Crystal & Functional & Remark & B-B distance in the transition state (breaking bond) [Å] & Net Bader charge on the adsorbate in the transition state [e] & Zero-point correction to the forward barrier [eV] \\
\hline
elementary step B2* → 2 B* on CoSi(100) with mixed Co/Si termination & rev-vdW-DF2 & the saddle has no imaginary mode on a rigid slab; a lower path, on which other bonds change too, may exist; the barrier may be far too high, as the path may not begin at the reactant's lowest pose & 2.52 & -1.28 & -0.06 \\